{"formula": "Hf2Zr2CN2", "sg": "R3m", "case": "neutral Hf vacancy (6-fold site), 28-atom cell, from the pure elements", "xc": "rSCAN", "remark": "doubtful: it includes the strain energy of another functional's geometry", "defect formation energy [eV]": 5.44}